First-principles data

PBEsol+DMFT run on Ta-Pd-In compound TaPd2In (space group P4/mmm) finished: largest screened d-shell local moment in the paramagnetic phase = 0.019 μ_B, largest instantaneous d-shell moment m_inst = 0.743 μ_B, mass enhancement m*/m = 1.011
LDA run on Ba2ScAgO4 (space group P4/mmm) finished: me* = 1.65 mₑ
HSEsol run on Ca2LiNaSbP (space group Pm) finished: modulus of rigidity (Hill average) = 12.26 GPa, Hill Young's modulus EH = 33.03 GPa, highest zone-center phonon frequency of the computed cell = 346.3 cm^-1, νH = 0.347, polycrystalline P-wave velocity = 4.422 km s⁻¹, transverse acoustic velocity vT in polycrystalline form = 2.140 km s⁻¹
PBEsol+DMFT run on cadmium metavanadate (space group C2/m) finished: computed band-gap energy = 3.05 eV
EAM (force field) run on Cu-Al compound CuAl5 (space group C2/m) finished: volume = 15.9 Å³ per atom
HSE06 run on Ir-Ag-Cu compound IrAgCu3 (space group Cm) finished: density of states N(E) averaged over approximately EF ± 0.4 eV = 0.401 states/eV per atom
r2SCAN run on Zn5S2Te3 (space group Imm2) (remark: without LO-TO splitting) finished: highest-frequency Γ mode without LO–TO splitting = 299 cm^-1
LDA (VWN) run on A15 IrV3 finished: density of states N(E) averaged over approximately EF ± 0.2 eV = 0.692 states/eV per atom
LDA run on sodium zinc arsenate (space group I-4) (remark: doubtful: it relaxed to a cell whose proportions differ from the given one's by over 8%) finished: hole effective mass mh* harmonically averaged over directions = 2.541 mₑ
PBEsol run on scandium niobium aluminum carbide (Sc2NbAlC) (space group P4/mmm) finished: basal-plane ρλ = 15.58 10⁻¹⁶ Ω m², c-axis resistivity–mean free path product = 12.72 10⁻¹⁶ Ω m², νH = 0.216, polycrystalline P-wave velocity = 7.653 km s⁻¹, transverse acoustic velocity vT in polycrystalline form = 4.607 km s⁻¹, θD from the mean sound velocity = 593.2 K
PET-OMAD-S (machine-learned potential) run on Ru-Ir-Ga compound RuIrGa2 (space group P4/mmm) finished: single-crystal elastic constant C44 = 98.86 GPa, νH = 0.314, polycrystalline P-wave velocity = 5.033 km s⁻¹, transverse acoustic velocity vT in polycrystalline form = 2.622 km s⁻¹, θD from the mean sound velocity = 366.9 K
HSE06 run on lanthanum zirconium cobalt silicide (LaZrCo2Si2) (space group P-3m1) (remark: without LO-TO splitting) finished: highest-frequency Γ mode without LO–TO splitting = 329 cm^-1